Simulation summary

PET-MAD-S 1.6 (machine-learned potential) predicts that Si<sub>5</sub>Sn [#155] has an average volume per atom of 17.6 Å³ per atom.

PBE predicts that MgZn<sub>2</sub>O<sub>3</sub> [#164] has an average volume per atom of 10.0 Å³ per atom.